Task: estimate the r2SCAN result for an In atom (bonded to 6 O; to 5 O without the defect; 3.42 Å from the defect) at interstitial H (charge -1; as H on metal; nearest metals In at 1.7 Å, In at 2.0 Å, In at 3.0 Å, In at 3.1 Å and In at 3.1 Å) in amorphous In2O3 (remark: not checked against measurements; a learned potential made the glass; usually not the lowest form at this charge; includes a lasting rearrangement of the glass; without the cell's charged background, about 0.2 eV higher per unit of positive charge; with the core hole its sign may differ).
Answer: initial-state In 1s core-level binding energy shift relative to the In average in the defect-free film -0.38 eV and In 1s binding energy shift without final-state effects, relative to the same atom in the absence of the defect -0.37 eV

Task: estimate the r²SCAN+rVV10 result for wurtzite GaN carrying Be on the cation sublattice at 4.17% site occupancy and O on the anion sublattice at 4.17% site occupancy (cell and ions relaxed to zero stress, single Ga46Be2N46O2 SQS cell) (remark: this method missed its lab check).
Answer: high-frequency dielectric constant perpendicular to the c axis 5.28 and ion-clamped dielectric constant parallel to c 5.42

Q: What does transition-state theory on optB88-vdW//r²SCAN+rVV10 give for the reaction HBpin → B(pin)* + H* (HBpin = pinacolborane) on amorphous Al2O3 film surface with an areal OH density of 7.2/nm² (in-plane cell area 1.11 nm², pressure of the gas 10 Pa) (remark: r2SCAN+rVV10 missed its lab check on sticking probabilities; includes a surface proton's move; one patch of a glass that a learned potential made; the product can fall back, so it assumes a further step that takes 1 s; the product is barely a minimum; the slab has a lower form; with estimated vibrations)?
A: The common logarithm of the net per-site reaction rate in s⁻¹ at 150 °C, competition from other reactions ignored is -7.8, the common logarithm of the net per-site reaction rate in s⁻¹ at 250 °C, competition from other reactions ignored is -8.8, the common logarithm of the net per-site reaction rate in s⁻¹ at 350 °C, competition from other reactions ignored is -9.7 and the common logarithm of the net per-site reaction rate in s⁻¹ at 450 °C, competition from other reactions ignored is -10.4.

Q: What does harmonic transition-state theory on rev-vdW-DF2 give for CH3OH(ads) → CH2OH(ads) + H(ads) on Ni-terminated δ-Ni2Si(100) (axes b < a < c) (remark: this method missed its lab check on barriers)?
A: The log10(kf/s⁻¹) at 200 °C is 3.6, the log10(kf/s⁻¹) at 300 °C is 5.0, the log10(kf/s⁻¹) at 400 °C is 6.1, the common logarithm of the rate constant of the back reaction in s⁻¹ per site, at 300 °C and unit coverages is 8.9 and the log10 of the reaction probability per incident gas molecule at 300 °C is -4.2.

Task: estimate the r²SCAN-D4/SMD//B3LYP-D4 with no outer waters result for the aqueous conversion of [NiCl3(OH)(H2O)]²⁻ (distorted trigonal bipyramidal, triplet) to [NiCl3(OH)]²⁻ (tetrahedral, triplet) (water in the balanced reaction taken as liquid) (remark: not checked against measurements; a species may have a lower form).
Answer: change in standard Gibbs free energy at 25 °C -11.5 kJ/mol

Q: What does PBE0-D3(BJ) give for the gas-phase reaction HfF4(py) → HfF4 + pyridine (py: pyridine) (remark: not checked against measurements)?
A: The bond strength as the dissociation enthalpy at T = 298 K is 102.7 kJ/mol and the reaction entropy at a temperature of 298 K and a pressure of 1 bar is 146 J/(mol K).

Q: What does r²SCAN+rVV10 give for one CH4 molecule in non-crystalline silicon oxycarbide containing 9 atom % C but no H (simulation cell Si42C10O64) (transition state at the bottleneck of one cell, in a ring of 8 Si, 2 C and 6 O atoms, centered 1.42 Å from the nearest atom of the unperturbed glass, shortest contact H–O 2.03 Å) (remark: the glass is a bond-switching model)?
A: The 7th highest harmonic eigenfrequency of the guest with the glass immobilised is 1440 cm⁻¹, the 8th highest harmonic eigenfrequency of the guest with the glass immobilised is 1340 cm⁻¹, the 9th highest harmonic eigenfrequency of the guest with the glass immobilised is 1330 cm⁻¹, the 10th highest harmonic eigenfrequency of the guest with the glass immobilised is 820 cm⁻¹, the 11th highest harmonic eigenfrequency of the guest with the glass immobilised is 620 cm⁻¹ and the 12th highest harmonic eigenfrequency of the guest with the glass immobilised is 500 cm⁻¹.

Q: What does r²SCAN+rVV10 give for the reaction Si-N + H2S → Si-SH + H-N of one molecule with one Si-N bond in Si44N62H26 model of a-SiN:H with 20% hydrogen content (at one 1.79 Å bond picked for a low transition state, for a low product and as typical, with the attacked Si bonded to 1 H and 3 N, and the leaving N to 1 H and 2 Si at angles of 109° and 136° to the bond, at the transition state) (remark: the glass is a bond-switching model)?
A: The atoms-in-molecules (AIM) charge on the Si undergoing attack is 2.97 e, the QTAIM charge of the leaving N atom is -1.82 e, the QTAIM charge of the molecule's S atom is -0.41 e and the AIM charge on the hydrogen atom being transferred is 0.32 e.

Q: What does HSE06 on r²SCAN+rVV10 geometries give for Cd:HfO2 in the antipolar Pbca phase, 6.25 cation% Cd, with compensating V_O on 3.12% of O sites (cell and ions relaxed to zero stress, single Hf30Cd2O62 SQS cell) (remark: not checked against measurements)?
A: The highest occupied level relative to that of the polar Pca2_1 phase, aligned at the anions is -0.13 eV and the CBO with respect to the polar Pca21 phase, aligned at the anions is -0.01 eV.

Task: estimate the RPBE ΔSCF on r²SCAN+rVV10 geometries result for a surface Ni atom (bonded to 6 Si, and to Co of the adsorbate; 1.4 Å below the adsorbate-free surface's top heavy atom) beside intact adsorbed CoCp(CO)2 on pristine (010) facet of Pnma NiSi (smallest lattice constant b) (surface coverage 0.89 nm⁻²) (remark: its lab check passed, but had no case like this; the thin slab distorts; the surface is metastable, as it has a lower form; partly dissociated, with a bond stretched by over 18%; its calibration, in a metal, may not carry over; a bond of the surface opens).
Answer: Ni 2p3/2 binding energy (referenced to the Fermi level, calibrated to one measured line) 853.41 eV

Q: What does ωB97M-V/SMD//B3LYP-D4 give for the first intermediate in the aqueous cleavage of the B-O bond of B(OH)F-OSi(OH)3 (a cluster model of borosilicate glass) by water (helped by H3PO4) (3 further explicit waters, etchant at 1 mol/L, associative path; at this point: adduct)?
A: The B-O Wiberg bond order (bond to the leaving group) is 0.82, the intrinsic atomic orbital (IAO) charge on the B center is 0.97 e and the IAO charge on the leaving O is -0.89 e.

Task: estimate the transition-state theory on ωB97M-V//r²SCAN+rVV10 result for the reaction O-H* + Hf(NMe2)4 → O-Hf(NMe2)3* + HNMe2 (Hf(NMe2)4 = tetrakis(dimethylamido)hafnium) at a full inhibitor layer of (dimethylamino)trimethylsilane (bound by SiMe3(NMe2) + H* → SiC3H9* + C2H7N; 0.7 per nm²) on methylated amorphous SiO2 with 2.8 Si-CH3/nm² and 1.4 OH/nm² (model of SiOCH) (in-plane cell area 1.45 nm², pressure of the gas 10 Pa) (remark: not checked against measurements; from a constrained structure, not a true saddle; one patch of a glass that a learned potential made; the slab may have a lower form; the top may be a constrained point on the way into the layer; with estimated vibrations).
Answer: Arrhenius activation energy of the surface reaction starting from the adsorbed state at 250 °C 0.61 eV, log10 of the surface reaction rate constant relative to the adsorbed state, k in s⁻¹, T = 250 °C 4.0, log10 of the reverse rate constant in s⁻¹ at 250 °C -1.5 and log10 of the fraction of impinging molecules that react at 250 °C -6.9

Task: estimate the r²SCAN+rVV10 result for Pca2₁ ZrO2:N (3.12% anion-site substitution, 1.56% of O sites vacant for charge compensation) ((111) thin film biaxially strained by -2%, Zr32O61N2 simulation cell, single-domain state, x_1 along the long axis, x_3 along P measured from fluorite) (remark: not checked against measurements).
Answer: effective thin-film piezoelectric coefficient d33,f (substrate-clamped, along the surface normal) -3.36 pm/V

Q: What does r2SCAN give for Co-doped polar orthorhombic Hf0.5Zr0.5O2 (Pca2₁) with Co on 6.25% of cation sites and charge-compensating vacancies on 3.12% of O sites (fully relaxed (zero stress), one Hf15Zr15Co2O62 SQS realization, single ferroelectric domain, Voigt axes 1 ∥ long lattice vector and 3 ∥ P counted from fluorite) (remark: not checked against measurements)?
A: The d33 is -0.8 pm/V, the d31 is -1.7 pm/V, the d32 is -2.3 pm/V, the d15 is -0.1 pm/V, the d24 is 8.0 pm/V and the piezoelectric strain coefficient d33,f of a laterally clamped film, along c is -2.03 pm/V.

Q: What does TASK on r²SCAN+rVV10 geometries give for a PbTiO3(001) thin-film capacitor (polar tetragonal P4mm phase) with TiN(001) electrodes at zero bias (short circuit) (16 cation planes thick, ending in TiO2 below and PbO above, rock-salt TiN strained to fit the film, abrupt single-domain model) (remark: not checked against measurements; the electrode is strained by up to 8.1%; sensitive to the k-mesh; carriers spilled into the film in r2SCAN+rVV10, so barriers and fields reflect a pinned band edge, not the interface)?
A: The shift in the average of the top and bottom electron barriers on switching the polarization from down to up is 0.07 eV.

Q: What does TASK give for an O vacancy with added 2 H near the interface of amorphous Al2O3 on amorphous InGaZn4O7 (1.0 Å into the amorphous InGaZn4O7 from interface 1) (remark: one site in one model; a metastable level in HSE06; the glass itself may hold the carrier; the same calculation in HSE06 missed its lab check)?
A: The Et − Ev (+1/0), a-InGaZn4O7 is 0.23 eV.

Task: estimate the ωB97X-D3(BJ) result for gaseous CHFClBr⁻ (doublet, in loosely held pieces, anion of: bromochlorofluoromethane).
Answer: zero-point energy correction 0.486 eV, lowest harmonic vibrational wavenumber 47 cm⁻¹ and highest harmonic vibrational frequency 3004 cm⁻¹

Q: What does a collision-limit estimate on ωB97M(2)//PBE0-D3(BJ) give for the gas-phase reaction YCl2(NEt2) → YCl2 + NEt2 (remark: not checked against measurements)?
A: The log10 of an upper bound on the high-pressure rate constant in s⁻¹ at 200 °C is -21.5, the log10 of an upper bound on the high-pressure rate constant in s⁻¹ at 300 °C is -14.4 and the log10 of an upper bound on the high-pressure rate constant in s⁻¹ at 400 °C is -9.4.

Task: estimate the HSE06 on r²SCAN geometries result for an In atom (bonded to 5 O at 2.05 to 2.29 Å) in a-InGaZnO (In:Ga:Zn = 10:1:1) (pristine, quenched model 1) (remark: such values missed their lab check, which had only other elements; a learned potential made the glass).
Answer: ¹¹⁵In quadrupole coupling C_Q (eQV_zz/h) 204 MHz

Q: What does LAK on r²SCAN geometries give for InAs (space group F-43m) doped with Tl to 1.1×10²¹ cm⁻³ (6.25% substitution of In) (periodic doping, neutral charge state, lattice vectors held at pristine r2SCAN+rVV10 values, SOC off) (remark: not checked against measurements)?
A: The rms electron–impurity matrix element times supercell volume at momentum transfer 1.03 Å⁻¹, 1.19 eV from the band edge is 72 eV Å³.

Task: estimate the transition-state theory on RPBE//r²SCAN+rVV10 result for the etch step (*Si)(*SiH)2Si(OH) + H2O(g) → (*SiH)2Si(OH)2 + *SiH (H2O breaking the Si-Si back bond) on H-terminated Si(110) (one H per surface Si atom) (computational cell spanning 1.25 nm² in the surface plane) (remark: r2SCAN+rVV10 missed its lab check on barriers).
Answer: log₁₀[r(1 Torr, 25 °C)/s⁻¹] for reaction from the gas phase (r per free site) -23.2, log₁₀[r(1 Torr, 250 °C)/s⁻¹] for reaction from the gas phase (r per free site) -12.1 and log₁₀[r(1 Torr, 600 °C)/s⁻¹] for reaction from the gas phase (r per free site) -6.1

Q: What does r²SCAN+rVV10 give for P42/nmc-phase ZrO2 whose cation sites are 3.12% Mg and whose O sites are 1.56% vacant, the vacancies compensating the dopant (Zr31MgO63 SQS supercell, one configuration, matched to the polar phase's (001) plane at -2% biaxial strain, own lowest-energy orientation)?
A: The density (ρ) is 6.127 g/cm³ and the effective polar phonon frequency ω_eff is 243 cm⁻¹.

Task: estimate the ωB97M-V//ωB97X-D3(BJ) result for the gas-phase dissociation Zr(NMe2)4⁻ → Zr(NMe2)3 + NMe2⁻ (remark: not checked against measurements; the ion is at best metastable).
Answer: fragmentation energy at 0 K 2.93 eV

Task: estimate the HSE06 result for oxygen vacancy (V_O) in the vicinity of the SiO2/Si(110) interface (d = 5.5 Å from interface 2 into a-SiO2, local coordination 2 × Si) (remark: one site in one model; not converged with the cell's size; this method missed its lab check).
Answer: effective correlation energy U_eff at charge state +1 -1.16 eV